Task: estimate the r²SCAN result for HgNa2SiSe4 in No. 121.
Answer: formation energy -0.77 eV/atom

Q: What does r²SCAN give for CsRb2Ir3S6 (cesium rubidium iridium sulfide) in No. 8?
A: The formation energy is -0.84 eV/atom.

Q: What does BEEF-vdW give for MgTl2Se4 in R-3m?
A: The formation energy is -0.46 eV/atom.

Q: What does GGA-PBEsol give for KCuAl2Se4 in I-4?
A: The formation energy is -0.71 eV/atom.

Task: estimate the r2SCAN+D3(BJ) result for La2YCuO6 (lanthanum yttrium copper oxide) in No. 10 (remark: doubtful: it includes the strain energy of another functional's geometry).
Answer: formation energy -3.00 eV/atom

Task: estimate the r²SCAN result for K3HCl2 in No. 164.
Answer: formation energy -1.58 eV/atom

Task: estimate the HSE result for Al4Ga4NAs7 in No. 160.
Answer: formation energy -0.43 eV/atom

Task: estimate the r²SCAN result for Pb2SnSiO8 in No. 10.
Answer: formation energy -1.53 eV/atom

Q: What does GGA-PBEsol give for Sr2Cu2HgO2Se2 in I4/mmm?
A: The formation energy is -1.14 eV/atom.

Q: What does HSE give for Pb6Se2S3 in No. 5?
A: The formation energy is -0.42 eV/atom.

Task: estimate the r2SCAN+rVV10 result for MnAgF6 (manganese silver fluoride) in No. 148 (remark: doubtful: it includes the strain energy of another functional's geometry).
Answer: formation energy -2.17 eV/atom

Q: What does PET-OMAD-S+D3(BJ) (machine-learned potential) give for BiSb3Se2Te4 in No. 6?
A: The formation energy is -0.21 eV/atom.

Task: estimate the GGA-PBEsol result for intermetallic Cr3Ru in No. 71.
Answer: formation energy 0.10 eV/atom

Q: What does GGA-PBEsol give for GePb3SiC4Sn in No. 1?
A: The formation energy is 0.93 eV/atom.

Task: estimate the LDA result for Zr4AuAlN2 in P-6m2 (remark: doubtful: it includes the strain energy of another functional's geometry).
Answer: formation energy -1.32 eV/atom

Task: estimate the LDA result for intermetallic TaIrPtNi in No. 119 (remark: doubtful: it includes the strain energy of another functional's geometry).
Answer: formation energy -0.56 eV/atom

Task: estimate the HSE result for InAlO3 (indium aluminum oxide) in No. 161.
Answer: formation energy -2.37 eV/atom

Q: What does HSE give for CaCsCO3F in No. 187?
A: The formation energy is -2.47 eV/atom.

Q: What does MS1 give for Ag2SrI4 (silver strontium iodide) in No. 12?
A: The formation energy is -0.97 eV/atom.

Task: estimate the r2SCAN+D3(BJ)-ATM result for intermetallic VAgGa2 in No. 123.
Answer: formation energy -0.09 eV/atom

Task: estimate the rVV10 result for Li2CdZnP2 (lithium cadmium zinc phosphide) in No. 160.
Answer: formation energy -0.51 eV/atom

Task: estimate the GGA-PBEsol result for stannite copper cadmium tin selenide in No. 121.
Answer: formation energy -0.34 eV/atom

Q: What does LDA give for Zr4Al5B3 (zirconium aluminum boride) in No. 187?
A: The formation energy is -0.42 eV/atom.

Q: What does PET-OMat-S (machine-learned potential) give for Al2InP2Sb in No. 8?
A: The formation energy is -0.29 eV/atom.

Task: estimate the LDA result for Hf4CN3 in No. 164 (remark: doubtful: it includes the strain energy of another functional's geometry).
Answer: formation energy -1.77 eV/atom

Q: What does WC give for SnSc6SiO2 in No. 225?
A: The formation energy is -1.65 eV/atom.

Task: estimate the r2SCAN+D3(BJ)-ATM result for Al2BaB2O7 in No. 155 (remark: doubtful: it includes the strain energy of another functional's geometry).
Answer: formation energy -2.72 eV/atom

Q: What does HSE give for intermetallic YZrZn6 in No. 187 (remark: doubtful: it includes the strain energy of another functional's geometry)?
A: The formation energy is -0.29 eV/atom.

Task: estimate the GGA-PBEsol result for intermetallic Mg5Y in No. 123.
Answer: formation energy -0.04 eV/atom

Q: What does r2SCAN-L give for Hg3S2Te in No. 156?
A: The formation energy is -0.11 eV/atom.

Q: What does mBEEF give for La3Y2LuSb3Bi3 in No. 8 (remark: doubtful: it includes the strain energy of another functional's geometry)?
A: The formation energy is -1.19 eV/atom.

Task: estimate the vdW-DF3-opt2 result for Zr8AsP3 in I4mm (remark: doubtful: it includes the strain energy of another functional's geometry).
Answer: formation energy -1.02 eV/atom